Simulation summary

[r2SCAN meta-GGA] Y2PdZn2 (C2/m): nearest neighbours (Zn–Zn) = 2.50 Å, nearest neighbours (Pd–Zn) = 2.57 Å, nearest neighbours (Y–Pd) = 2.92 Å, nearest neighbours (Y–Zn) = 2.93 Å
[r2SCAN meta-GGA] Ta2W (#12): nearest neighbours (W–W) = 2.76 Å, nearest neighbours (Ta–W) = 2.77 Å
[r2SCAN meta-GGA] Ca2Ni3PdSb4 (#115): nearest neighbours (Ni–Sb) = 2.48 Å, nearest neighbours (Pd–Sb) = 2.63 Å, nearest neighbours (Ca–Ni) = 3.33 Å
[r2SCAN meta-GGA] Mg4Pt5Cu (P4/mmm): nearest neighbours (Pt–Cu) = 2.62 Å, nearest neighbours (Mg–Pt) = 2.72 Å